formula	space group	method	average volume per atom [Å³/atom]
cubic AlFe4Ge3	Im-3m, No. 229	DFT-r2SCAN	11.4